PBE+D3 predicts that Br4 Na2 Zn1 (Pnma) has a theoretical minimum direct energy gap of 3.815 eV.